Simulation summary

Task: estimate the r²SCAN+rVV10 result for CuNiCoSnS4 (Cm).
Answer: density 5.32 g/cm³, energy above competing phases 90 meV/atom, cohesive energy 4.14 eV/atom and states at Fermi level 0.29 per eV per atom

Task: estimate the r²SCAN+rVV10 result for Rb6S5F2 (P1).
Answer: volume 28 Å³ per atom

Task: estimate the r²SCANh result for FeV2O4 (I4_1/amd).
Answer: formation energy -2.5 eV per atom

Q: What does HSE06 give for PbBeF6 (P-1)?
A: The theoretical least direct gap is 4.61 eV.

Task: estimate the r²SCAN result for MnTcO4 (P2/c).
Answer: theoretical band gap 0.6 eV

Q: What does r²SCAN give for Ti5VCrBi (Pmm2)?
A: The largest atomic moment is 2.91 μB, the magnetisation is 0.00 T and the size of the spin polarisation at Fermi level is 0.00 %.

Q: What does r²SCAN give for KNa4PI2 (R-3m)?
A: The formation energy is -1.0 eV per atom.

Task: estimate the r²SCAN+rVV10 result for Cu2ZnO2 (P212121).
Answer: shear modulus 18 GPa and Young's modulus 46 GPa

Task: estimate the r²SCAN result for AlPO4 (aluminium orthophosphate) (Fd-3m).
Answer: formation energy -2.6 eV per atom
Measurements on AlPO4 (phase not stated) find a formation enthalpy of -1733 kJ/mol (298 K).

Task: estimate the r²SCAN result for NdCo2Ge2 (I4/mmm) (remark: 4f moments left out).
Answer: net magnetic moment 0.0 μB per atom

Q: What does r²SCAN give for ScFe (P6/mmm)?
A: The largest atomic moment is 2.27 μB, the magnetisation is 0.00 T, the size of the spin polarisation at Fermi level is 0.00 % and the lead of parallel spins over the best other order is -7 meV per magnetic atom.

Q: What does r²SCAN+rVV10 give for V3NiSb5 (P2_1)?
A: The volume is 21 Å³ per atom.

Q: What does r²SCAN+rVV10 give for Ti2V3P5 (P-6m2)?
A: The formation energy is -1.1 eV per atom.

Task: estimate the r²SCAN result for Mg3ZnS4 (P-43m).
Answer: density 2.53 g/cm³, energy above competing phases 35 meV/atom and cohesive energy 3.77 eV/atom

Q: What does r²SCAN+rVV10 give for NaIn2Bi (Pmma)?
A: The density is 7.16 g/cm³, the cohesive energy is 2.41 eV/atom and the states at Fermi level is 0.402 per eV per atom.

Task: estimate the r²SCAN result for YCu3O6 (P2_1/c).
Answer: formation energy -1.5 eV per atom